Calculated properties

C$_{12}$H$_9$BrN$_2$ in No. 2 by r2SCAN+rVV10 shifted to the HSE06 gap => refractive index at long wavelengths 1.94, electronic permittivity 3.78, refractive index at 589 nm 2.06, birefringence at long wavelengths 0.630, birefringence at 589 nm 0.782, Abbe number 8.5
C36H30Ge2O2 in P-1 by r2SCAN+rVV10 shifted to the HSE06 gap => refractive index at long wavelengths 1.73, electronic permittivity 3.00, refractive index at 589 nm 1.77, birefringence at long wavelengths 0.106, birefringence at 589 nm 0.116, Abbe number 29